Computed values

When the reaction O-H* + O-Sn(OH)3* → (O)2Sn(OH)2* + H2O (condensation; following O-H* + SnCl4 → O-SnCl3* + HCl and then O-SnCl3* + H2O → O-SnCl2(OH)* + HCl and then O-SnCl2(OH)* + H2O → O-SnCl(OH)2* + HCl and then O-SnCl(OH)2* + H2O → O-Sn(OH)3* + HCl; the grafted Sn is bonded to one O and two OH of the surface) on α-Al2O3(0001) hydroxylated to 15.3 bridging OH/nm² (1.37 nm² cell) is calculated with HSE06-D3(BJ)//r2SCAN+rVV10 (remark: not checked against measurements; a higher saddle may lie on the way), the activation energy is 0.62 eV, the Ea,rev (from adsorbed products) is 0.21 eV and the overall activation energy (maximum energy increase from any state to any later state, including desorption) is 1.41 eV.
When the (V_O + Si_Zr) complex in baddeleyite (zirconia) (charge +1, spin 1/2, on the O site with 3 Zr at a mean 2.09 Å, about C1 symmetry, nucleus: Zr with 6 O at 2.03 to 2.29 Å, with the most spin) is calculated with DD-PBE0 on HSE06 geometries (remark: hardly checked against measurements for such a metal; this charge is never the stable one; much of the isotropic part may be the PAW potential's error; the isotropic part is numerically unsure by about 3 MHz; the orbital term is left out, and may be large; the isotropic part lacks core polarization), the isotropic hyperfine parameter a for zirconium-91 is -117 MHz.
When interstitial H in amorphous In-Mg-Zn oxide (In:Mg:Zn = 3:1:2) (mean over sites) is calculated with HISS (remark: a learned potential made the glass; not checked against measurements; some of its traps are shallow in r2SCAN, and may ionise in a larger cell), the (+/-) defect level below the bottom of the conduction band is -0.44 eV and the energy of the conduction band minimum relative to the (+1/-1) transition level, after any downhill hop at each charge is -0.47 eV.
When RuCp2 adsorbed on bare 4H-SiC(11-20) (coverage 0.93 per nm², intact) is calculated with r2SCAN+rVV10 (remark: partly dissociated, with a bond stretched by over 18%), the shortest bond from adsorbate Ru to surface Si is 2.43 Å, the shortest bond from adsorbate Ru to surface C is 2.33 Å, the shortest bond from adsorbate C to surface Si is 1.87 Å, the shortest adsorbate C–surface C bond length is 1.55 Å, the largest change in d(Ru–C) from the free to the adsorbed molecule is 0.864 Å and the largest C-C bond length change, adsorbed minus free molecule is 0.157 Å.
When the reaction 5 Ni2Al3(s) + Ni(iPr-amd)2(g) → 11 NiAl(s) + 4 AlN(s) + 15/2 C(s) + 17/2 CH4(g) (iPr-amd: N,N'-diisopropylacetamidinate) is calculated with optB88-vdW//rev-vdW-DF2 (remark: this method missed its lab check, putting depositions too far uphill), the ΔE_elec of reaction is -15.92 eV, the Gibbs free energy change at 200 °C for gaseous reactants and products each at 1 bar is -21.22 eV, the Gibbs free energy change at 300 °C for gaseous reactants and products each at 1 bar is -22.16 eV and the Gibbs free energy change at 400 °C for gaseous reactants and products each at 1 bar is -23.06 eV.
When the reaction SiH2I2* → SiH2I* + I* on Si-terminated tetragonal MoSi2(112) precovered with 5.6 I per nm² (1.24 nm² cell) is calculated with RPBE//rev-vdW-DF2 (remark: the surface itself rearranges; the barrier may be far too high, as the path may not begin at the reactant's lowest pose; the layer rearranges into a higher form than its reference, and a lower one may exist; the search may have missed a lower arrangement of the layer; the reactant is unbound in this method, so this means little), the activation barrier relative to the adsorbed reactant is 2.44 eV.
When the point defect Pd_C in cubic diamond (carbon) (net spin 3 μB at charge -1 and 2 μB at charge -2) is calculated with HSE06 (remark: such energies were too low in their lab check), the vertical optical transition energy for electron ionization at q = -2 is 0.38 eV and the classical (Franck-Condon) emission energy for radiative hole capture at charge -2 is 4.92 eV.
When the reaction CH3CH2OH* → CH2CH2OH* + H* on Ir(111) precovered with 2.5 Me-amd per nm² (1.61 nm² cell, Me-amd: N,N'-dimethylacetamidinate) is calculated with harmonic transition-state theory on r2SCAN+rVV10//rev-vdW-DF2 (remark: the same calculation in rev-vdW-DF2 missed its lab check on clean surfaces' barriers; any barrier to entering the layer is left out), the log10 γ (reaction probability per gas-phase collision with the surface, no blocking by the layer, 300 °C) is -4.2.
When SiHCl3* → SiCl3* + H* on a NiSi(111) slab (Ni/Si-terminated) with a preadsorbed Cp coverage of 1.9 nm⁻² (1.54 nm² cell) is calculated with rev-vdW-DF2 (remark: this method missed its lab check on clean surfaces' barriers; the saddle is mainly another motion than the bond's breaking), the activation barrier relative to the adsorbed reactant is 0.25 eV and the Ea,app (from the gas-phase reactant) is -0.24 eV.
When a Cl atom (in Cl4Ta; bonded to Ta, and to Mo of the surface) of reacted TaCl5 (split into Cl4Ta (on Mo and O) and Cl (on Mo)) on half-monolayer (2×1) phase of O in triply coordinated sites on Mo(110) (coverage 0.89 per nm²) is calculated with RPBE ΔSCF on r2SCAN+rVV10 geometries (remark: not checked against measurements; other products may be lower), the ΔEB(Cl 2p3/2) + Φ(adsorbate-free surface), relative to the average over 5 Cl bonded to Ta in gaseous TaCl5 is -1.98 eV.
When a Zn atom (bonded to 2 C, and to 2 O of the surface) of intact adsorbed ZnEt2 on pristine (001) facet of m-HfO2 (coverage 0.95 per nm²) is calculated with PBEsol ΔSCF on r2SCAN+rVV10 geometries (remark: its lab check passed, but had no case like this; the surface is metastable, as it has a lower form; its calibration, in a metal, may not carry over), the EB(Zn 2p3/2) (adsorbate-free surface E_vac = 0, calibrated to one experimental line) is 1026.80 eV.
We ran detailed balance with unit sticking on rev-vdW-DF2 on MoOBr4 surface species on a Mo5Si3(110) slab with silicon termination (remark: this method missed its lab check on binding energies) and found that its log10 of the desorption rate constant in s⁻¹ at 200 °C is -21.9, its log10 of the desorption rate constant in s⁻¹ at 300 °C is -14.9 and its log10 of the desorption rate constant in s⁻¹ at 400 °C is -10.0.
We ran harmonic transition-state theory on RPBE//rev-vdW-DF2 on the loss of one H atom from adsorbed CH3CH2OH to the Rh(111) surface, leaving CH3CHOH* and H*, at a fluorine precoverage of 9.9 atoms per nm² (1.01 nm² cell) and found that its log10 of the rate constant of the forward reaction in s⁻¹ at 200 °C is -0.8, its log10 of the rate constant of the forward reaction in s⁻¹ at 300 °C is 1.5 and its log10 of the rate constant of the forward reaction in s⁻¹ at 400 °C is 3.2.
When vacancy-mediated migration of silicon in rhodium aluminide (RhAl) in Pm-3m (on Al's site, paired with a vacancy of Al) is calculated with PBEsol on r2SCAN geometries (remark: not checked against measurements), the solute–vacancy binding energy (positive = attractive) is 0.30 eV.
When one Ar atom in glassy InGaZnO4 is calculated with r2SCAN on r2SCAN+rVV10 geometries (remark: not checked against measurements; a learned potential made the glass), the energy of solution at the energetically preferred site (w.r.t. the free gas, negative means bound, median of 5 model cells) is 1.63 eV.
When a neutral In atom on Si's site in clean Si(001)-2×1, with its top layer of P (2.36 nm² cell) is calculated with r2SCAN+rVV10 (remark: includes a rearrangement of the surface), the Hirshfeld charge of the In atom (in the third atomic layer (under a dimer row)) is 0.08 e.
We ran CCSD(T)//ωB97X-D3(BJ) on the gas-phase proton-transfer reaction GeCl4 + HBr → GeBrCl3 + HCl (remark: the same calculation in ωB97M-V missed its lab check on activation energies; its basis overbinds saddles with such heavy atoms, so the barrier is probably too low) and found that its enthalpic barrier at 298 K from infinitely separated reactants along the singlet reaction path is 144.2 kJ mol⁻¹.
We ran DD-PBE0 on Cl_O in amorphous In-Ga-Zn-O (In:Ga:Zn = 4:2:3) (at an O site originally bonded to Ga at 1.82 Å, Zn at 1.97 Å, Zn at 2.02 Å, In at 2.26 Å) (remark: a learned potential made the glass; not checked against measurements; one site in one model; includes a lasting rearrangement of the glass) and found that its Fermi level, counted upwards from the conduction band minimum, at which the ion takes two electrons and parts into a neutral O vacancy and a distant ion (charge +1) is -0.07 eV.
When polar o-Hf0.5Zr0.5O2 with 6.25% of the cations replaced by Ba and 3.12% of the O sites left vacant as compensation (clamped to the polar phase's (111) plane at 0% biaxial strain, in its own lowest orientation, one quasi-random Hf15Zr15Ba2O62 cell) is calculated with r2SCAN+rVV10, the effective coordination of O atoms is 3.2 and the average length of bonds to O is 2.132 Å.
We ran binary-encounter-Bethe (BEB) theory on Hartree-Fock orbitals with an ωB97M-V threshold on gaseous GeF4(NHMe2) (name: (dimethylamine)tetrafluorogermanium) (remark: this method missed its lab check) and found that its peak electron-impact total ionization cross section (TICS) is 12.9 Å².
When SiH3* scission to SiH2* + H* on Si-terminated IrSi (011) (axis convention b < a < c) precovered by 15.3 Si nm⁻² (1.57 nm² cell) is calculated with RPBE//rev-vdW-DF2 (remark: not checked against measurements; the surface itself rearranges; the layer is metastable), the reaction energy with each species adsorbed separately is -0.49 eV.
We ran r2SCAN on an O atom (bonded to 3 Ga; 3.46 Å from the defect) (the lower in coupling of 2 such) at interstitial H (charge +1; as a hydroxyl; nearest metals Ga at 2.4 Å, Ga at 2.4 Å, Ga at 2.5 Å, Ga at 2.5 Å and Ga at 2.6 Å) in non-crystalline Ga2O3 (remark: such values missed their lab check; a learned potential made the glass) and found that its ¹⁷O NMR quadrupolar coupling parameter C_Q is 4.98 MHz and its EFG asymmetry parameter η is 0.34.
We ran HSE06 on r2SCAN geometries on calcium on the gallium sublattice at a threading mixed dislocation with b = 1/3⟨11-23⟩ in gallium nitride (GaN) in P63mc (Burgers vector 1/3⟨11-23⟩, line along [0001], glide plane (1-100), lowest core structure found, one defect per 10.4 Å of line) (remark: the same calculation in r2SCAN missed its lab check in Si; may not be converged with the cell's size) and found that its Eb to the dislocation (q = -1, Eb > 0 attractive) is 2.53 eV, its Eb to the dislocation (q = +1, Eb > 0 attractive) is 4.75 eV and its Eb to the dislocation (q = 0, Eb > 0 attractive) is 3.72 eV.
When a freestanding 1.88-nm-thick (101)-oriented thin film of Al3Os2 in I4/mmm (31 atomic layers, both faces Al-terminated and cut 0.59 Å above the next Al layer, 300 K, current along [1-1-1]) is calculated with PBEsol + non-self-consistent spin-orbit coupling on rescaled r2SCAN geometries (remark: not checked against measurements; functionals differ widely on its moments; run without spin, though it may be magnetic), the ballistic electrical conductance per unit transverse length is 4.59 G₀/nm, the ballistic Landauer conductance per cross-sectional area G/A is 0.189 ×10¹⁵ S/m², the ratio of ballistic conductance per cross-sectional area to that of the bulk is 0.656 and the (σ/τ)/(σ/τ)_bulk at equal constant τ is 0.429.
We ran r2SCAN with half a core hole on an O atom (neighbours Ga at 1.89 Å (which has 5 O), Ga at 1.92 Å (5 O), Ga at 2.04 Å (5 O)) in amorphous Ga-Zn-O with Ga:Zn = 5:1 (defect-free, quenched sample 7, 1 eV broadening, energy scale calibrated to ZnO's measured peak) (remark: not checked against measurements; a learned potential made the glass) and found that its O K-edge absorption intensity at the top of peak 1 of 2 (as a cross section) is 1.32 Mb and its X-ray absorption cross-section σ at the 2nd of 2 O K-edge peaks is 0.98 Mb.
We ran ωB97M-V/SMD//B3LYP-D4 on the first transition state in the aqueous cleavage of the Si-O bond of Si(OH)3-OH by H3PO4 (6 further explicit waters, etchant at 1 mol/L, associative path; at this point: Si-O forms) and found that its Si-O Wiberg bond order (bond to the leaving group) is 0.68, its IAO charge on the central Si atom is 1.89 e, its IAO charge on the leaving O is -0.88 e and its Wiberg bond index (WBI) for the incipient Si–O bond is 0.26.
We ran r2SCAN on HSE06 geometries on Co on Mg's site in MgO in Fm-3m (charge +2, spin 1/2, about D3d symmetry, nucleus: Co with 6 O at 1.92 Å, part of the defect and with the most spin) (remark: transition-metal guests' couplings missed their lab check; the orbital term is left out, and may be large; in a test radical the isotropic part was over 25% off the all-electron value) and found that its isotropic hyperfine coupling constant of ⁵⁹Co is -98.1 MHz and its anisotropic ⁵⁹Co hyperfine parameter b (A∥ = a + 2b) is 104 MHz.
We ran PW6B95-D3(BJ)//ωB97X-D3(BJ) on the product complex for the gas-phase protonolysis reaction RuF5 + HI → RuF4I + HF (quartet) (remark: not checked against measurements) and found that its enthalpy relative to the separated reactants at 298 K is -143.9 kJ mol⁻¹.
We ran DD-r2SCAN on Cr on Zn's site in zinc-blende ZnS in F-43m (net spin 3 μB at charge +1 and 4 μB at charge 0) and found that its configuration-coordinate difference ΔQ between the q = +1 and q = 0 equilibrium geometries is 2.58 amu^½ Å and its largest shift in atomic position between the relaxed +1 and 0 charge states is 0.18 Å.
When an O atom (of a hydroxyl; neighbours Zn at 2.07 Å (which has 5 O), Zn at 2.13 Å (4 O), In at 2.36 Å (6 O); H at 0.968 Å; 0.97 Å from the defect) at interstitial H (charge +1; as a hydroxyl; nearest metals Zn at 2.5 Å, Zn at 2.5 Å, Zn at 2.7 Å, Zn at 2.7 Å and In at 2.8 Å) in amorphous In-Zn-O with In:Zn = 1:2 (1 eV broadening, energy scale calibrated to ZnO's measured peak) is calculated with r2SCAN with half a core hole (remark: such values missed their lab check; a learned potential made the glass), the photon energy at which the O K-edge absorption cross section first reaches 0.25 Mb is 533.13 eV, the center of mass of the O K-edge XAS spectrum between 528 and 548 eV is 539.85 eV, the energy position of peak 1 of 4 in the O K-edge X-ray absorption near-edge structure is 538.1 eV, the O K-edge photoabsorption peak location (no. 2 of 4) is 539.5 eV, the oxygen K-edge NEXAFS peak position (3rd peak out of 4) is 543.9 eV and the O K-edge XAS peak position (4th of 4 peaks) is 546.1 eV.
We ran HISS on Ge on Ga's site with added H near the interface of Al2O3 on GaN(0001) (3.5 Å into the GaN from interface 1, the Ga face, (0001), of GaN against Al2O3) (remark: one site in one model; a metastable level in HSE06; the same calculation in HSE06 missed its lab check) and found that its Et − Ev (+1/0), GaN is 2.11 eV.
When the ligand transfer F* + Al(CH3)3 → CH3* + AlF(CH3)2, which hands CH3 to a top In atom (originally bonded to 3 O and 3 F; already with 1 CH3 in place of as many F) on F-terminated bixbyite In2O3(111) (3.4 F nm⁻²) (1.78 nm² cell) is calculated with HSE06-D3(BJ)//r2SCAN+rVV10 (remark: r2SCAN+rVV10 missed its lab check on barriers; a higher saddle may lie on the way; other bonds change too; the barrier may be largely the molecule's release from another site), the ETS relative to the separated reactants is -0.46 eV and the Ea,rev (from the adsorbed products) is 2.43 eV.